Simulation summary

HSE06 + SOC gives the interface of Al₀.₂₅Ga₀.₇₅N with In₀.₀₆₂₅Ga₀.₉₃₇₅N, coherently strained to (101̄0)-oriented ZnO a conduction-band offset (In₀.₀₆₂₅Ga₀.₉₃₇₅N minus Al₀.₂₅Ga₀.₇₅N) of -0.375 eV, a calculated band gap of Al₀.₂₅Ga₀.₇₅N of 3.433 eV and a calculated band gap of In₀.₀₆₂₅Ga₀.₉₃₇₅N of 2.889 eV.
r2SCAN with hybrid band edges predicts that the amorphous Y₀.₇Ta₀.₃O₁.₈/gallium nitride interface (remark: a learned potential made the glass) has a valence band offset (VBO, barrier for holes) of 1.273 eV.
HSE06 + SOC predicts that the interface of In₀.₆₂₅Al₀.₃₇₅P with In₀.₂₅Ga₀.₇₅P, coherently strained to (110)-oriented GaAs has a conduction-band offset (In₀.₂₅Ga₀.₇₅P minus In₀.₆₂₅Al₀.₃₇₅P) of 0.002 eV, a valence-band offset (In₀.₆₂₅Al₀.₃₇₅P minus In₀.₂₅Ga₀.₇₅P) of -0.181 eV, a calculated band gap of In₀.₆₂₅Al₀.₃₇₅P of 2.078 eV and a calculated band gap of In₀.₂₅Ga₀.₇₅P of 1.899 eV.
r2SCAN+rVV10 predicts that rhombohedral antimony telluride (0001)/orthorhombic lead(II) oxide (100) has an interface separation energy of 0.33 J/m^2, a shortest film–substrate distance of 3.85 Å and an interfacial dipole of 0.25 eV.
r2SCAN meta-GGA predicts that the amorphous hafnium oxide–crystalline HfVN₂ interface, with 2 O/nm² at the interface (remark: a learned potential made the glass) has a work function of the separated electrode of 4.579 eV and a rigid work of separation of 3.708 J/m^2.
r2SCAN+rVV10 gives hexagonal zirconium(101̄1)/titanium dioxide (110) [P4₂/mnm] a shortest film–substrate distance of 2.14 Å and an interfacial dipole of -1.22 eV.
r2SCAN meta-GGA predicts that the SiGe(110)/gold interface has an interfacial energy σ of 0.56 J/m^2.
HSE06 with r2SCAN's spin-orbit shift gives the 2D heterostructure PtTeS/tungsten diselenide (remark: unreliable, as it has next to no gap) a calculated band gap of WSe₂ of 1.720 eV and a calculated band gap of PtTeS of 1.230 eV.
HSE06 hybrid DFT predicts that In_Si substitutional defect at the interface of beta-Si₃N₄ on Si(111) (1.95·10¹⁴ at./cm²) (remark: the reference site may not be converged; an idealized interface; this method failed its lab check) has a segregation energy relative to bulk silicon of -0.84 eV.
HSE06 + SOC gives the interface of In₀.₆₈₇₅Al₀.₃₁₂₅As₀.₃₁₂₅P₀.₆₈₇₅ with Al₀.₃₁₂₅Ga₀.₆₈₇₅As₀.₈₇₅P₀.₁₂₅, coherently strained to (001)-oriented In₀.₆₂₅Al₀.₃₇₅P a conduction-band offset (Al₀.₃₁₂₅Ga₀.₆₈₇₅As₀.₈₇₅P₀.₁₂₅ minus In₀.₆₈₇₅Al₀.₃₁₂₅As₀.₃₁₂₅P₀.₆₈₇₅) of 0.115 eV, a valence-band offset (In₀.₆₈₇₅Al₀.₃₁₂₅As₀.₃₁₂₅P₀.₆₈₇₅ minus Al₀.₃₁₂₅Ga₀.₆₈₇₅As₀.₈₇₅P₀.₁₂₅) of -0.242 eV, a calculated band gap of In₀.₆₈₇₅Al₀.₃₁₂₅As₀.₃₁₂₅P₀.₆₈₇₅ of 1.741 eV and a calculated band gap of Al₀.₃₁₂₅Ga₀.₆₈₇₅As₀.₈₇₅P₀.₁₂₅ of 1.614 eV.
a dielectric-dependent hybrid + SOC predicts that the interface of K₀.₅Na₀.₅NbO₃ with potassium niobate, coherently strained to (001)-oriented K₀.₅Na₀.₅NbO₃ has a valence-band offset (K₀.₅Na₀.₅NbO₃ minus KNbO₃) of -0.004 eV, a calculated band gap of K₀.₅Na₀.₅NbO₃ of 3.067 eV and a calculated band gap of KNbO₃ of 2.954 eV.
HSE06 with r2SCAN's spin-orbit shift predicts that the 2D heterostructure PtTeSe/antimony telluride has a calculated band gap of Sb₂Te₃ of 0.718 eV and a calculated band gap of PtTeSe of 1.131 eV.